First-principles data

| formula | system | functional | remark | anisotropic ¹⁰⁷Ag hyperfine constant b (A_∥ = a + 2b) [MHz] |
|---|---|---|---|---|
| 4H-silicon carbide | point defect Ag_Si, 4H polytype, charge 0, spin 3/2, on the hexagonal site of Si, about C3v symmetry, nucleus: Ag with 4 C at 2.14 to 2.15 Å, part of the defect and with the most spin | r2SCAN on HSE06 geometries | transition-metal guests' couplings missed their lab check; the orbital term is left out, and may be large | 0.00 |